Simulation summary

formula, space group, functional, remark, ΔH_mix from the Fm-3m end members Li and Ag [meV/atom]
intermetallic LiAg, P4/mmm, PET-OMat-S (machine-learned potential), doubtful: the cell and its end members may not have kept one structure, -229.6